LAK on r2SCAN geometries predicts that an O atom (bonded to 2 Ga and 1 Zn; 3.44 Å from the defect) at interstitial H (charge -1; as H on metal; nearest metals In at 1.7 Å, Zn at 3.2 Å, Ga at 3.4 Å, Ga at 3.7 Å and Zn at 3.8 Å) in amorphous InGaZnO4 of low density (4.75 g/cm³) (remark: such values missed their lab check; a learned potential made the glass; usually not the lowest form at this charge) has a ¹⁷O quadrupolar coupling constant C_Q of 4.19 MHz.